Calculated properties

Within RPBE, the B interstitial at the (110) twin boundary of MnP-type NiSi (solute coverage of 1.47 nm⁻²) (remark: not checked against measurements) is found to have a segregation energy from the same sort of site in bulk NiSi (negative if bound) at the most stable site of -0.42 eV.